Computed values

| Crystal | Symmetry | Theory | Result |
|---|---|---|---|
| Rb2InMoF6 | Fm-3m | r2SCAN+U | E_form -2.69 eV per atom |
| A-site-ordered perovskite GdCu3Mn4O12 | - | r2SCAN+U | ηQ(Mn) 0.00; magnitude of e²qQ/h at the Mn site 9.04 MHz; frequency of the uppermost Mn NQR line 2.71 MHz; Vzz(O) -8.06 ×10²¹ V/m²; ηQ(O) 0.89; magnitude of e²qQ/h at the O site 4.99 MHz |
| C11H12ClN3S2 | No. 2 | r2SCAN+rVV10 | first-order pressure coefficient of the electronic gap -85.5 meV/GPa; computed bandgap volume deformation potential αV 0.98 eV; computed volume deformation potential of the minimum direct band gap 0.77 eV; inverse volume compressibility 11.5 GPa |
| V-Fe-Co compound VFe6Co | No. 123 | r²SCAN | reflectance at 450 nm 59 %; reflectance at 550 nm 58 %; reflectance at 633 nm 59 %; reflectance at 650 nm 58 % |
| Bi2Cu2ScO4S2 | No. 139 | r2SCAN+rVV10 | Fermi-level DOS including spin-orbit effects 0.23 per eV per atom |
| NaOH | P21/m | r2SCAN+rVV10 | conduction-band effective mass 0.47 m_0 |
| Mg-Rh-Au-In compound Mg3RhAu2In3 | No. 189 | r²SCAN | bare plasma frequency ωpl 5.12 eV; r.m.s. Fermi speed 8.57 ×10⁵ m/s; product of electrical resistivity ρ and carrier mean free path λ 17.5 ×10⁻¹⁶ Ω m²; minimum plasma frequency 4.30 eV; ħω_p (max) 5.49 eV; figure of merit ρλ along the optimal transport axis 16.3 ×10⁻¹⁶ Ω m² |
| V-Pd-Sn compound VPd6Sn | No. 123 | r²SCAN | E_form -0.39 eV per atom |